First-principles data

NbVP [Pnma, no. 62] by r²SCAN -> energy below which phonons contribute half of the electrical resistivity at 77 K 19 meV